Simulation summary

Q: What does hybrid DFT (HSE06) give for a C vacancy near the interface of SiO2 on 4H-SiC(1-100) (2.0 Å into the 4H-SiC from interface 1, at a site bonded to 4 Si) (remark: one site in one model; a metastable level; this method missed its lab check; includes rebonding)?
A: The fixed-geometry -1 → -2 level above the valence-band edge of 4H-SiC is 3.69 eV, the E_relax after vertical transition (-1 → -2) is 0.81 eV, the fixed-geometry -2 → -1 level above the valence-band edge of 4H-SiC is 2.25 eV, the E_relax after vertical transition (-2 → -1) is 0.63 eV and the total mass-weighted displacement, -1/-2 is 3.7 amu^½ Å.